Simulation summary

HSE run on In2SeS, sheet finished: calculated minimum direct band gap = 3.033 eV